DFT results

Q: What does HISS give for a Si dangling bond (backed by two Si and one O) with Sb in place of the Si near the interface of Al2O3 on Si(001) (0.6 Å into the Si from interface 2, the lower (001) face of Si against Al2O3) (remark: one site in one model; not checked against measurements)?
A: The passivation reaction energy (negative if exothermic) exchanging atoms with rhombohedral Sb and Si (Fermi level at mid-gap of Si) is -0.61 eV.